Simulation summary

AuCo2AlO4 (space group No. 12) by MACE-MPA-0 (machine-learned potential) (remark: doubtful: it relaxed to a cell whose proportions differ from the given one's by over 8%) → polycrystalline shear modulus in the Voigt-Reuss-Hill approximation 39.58 GPa, polycrystalline Young's modulus (Hill) 103.5 GPa, isotropic Poisson ratio (VRH) 0.307, polycrystalline longitudinal sound velocity 4.509 km s⁻¹, transverse sound velocity v_t of the polycrystalline aggregate 2.377 km s⁻¹, Debye temperature derived from elastic moduli 345.4 K
HfTi2VSi8 (space group Pm) by PET-OMAD-S (machine-learned potential) → polycrystalline shear modulus in the Voigt-Reuss-Hill approximation 92.79 GPa, polycrystalline Young's modulus (Hill) 227.1 GPa, isotropic Poisson ratio (VRH) 0.224, polycrystalline longitudinal sound velocity 6.962 km s⁻¹, transverse sound velocity v_t of the polycrystalline aggregate 4.153 km s⁻¹, Debye temperature derived from elastic moduli 565.9 K
BiSbTe3, 2D sheet, +2% in-plane biaxial strain by PBEsol → average nearest-neighbor distance ⟨d_NN⟩ 3.058 Å, thickness excluding van der Waals radii 7.275 Å, min. Sb–1NN distance 3.009 Å, distance from Sb to its farthest first-shell neighbor 3.163 Å
MgZnSc4O8 (space group No. 216), keeping the MgZnGa4O8 lattice by PBEsol → electron band mass 0.76 m0
Sr2ScS3F (space group No. 107), pressurized to 4.5 GPa by PBE → lattice parameter a 4.872 Å, cell length c 13.53 Å, calculated density 3.469 g cm⁻³, average nearest-neighbor distance ⟨d_NN⟩ 2.403 Å, min. F–1NN distance 2.176 Å, distance from F to its farthest first-shell neighbor 2.398 Å
BiTaSe4 (space group No. 8), biaxially strained by +2% in the (100) plane, cell otherwise fixed by PBE+D3(BJ) → average nearest-neighbor distance ⟨d_NN⟩ 2.633 Å, min. Se–1NN distance 2.500 Å, distance from Se to its farthest first-shell neighbor 2.967 Å
Ga5AlN6 (space group No. 156), uniaxially strained by -0.5% along [11-20] by PBE0@PBE → calculated smallest valence-to-conduction band gap at the same k-point 4.134 eV
Hf6CoNi3Si6 (space group No. 8), +0.75% biaxial strain parallel to (001) by PBEsol → volume per atom 15.0 Å^3/atom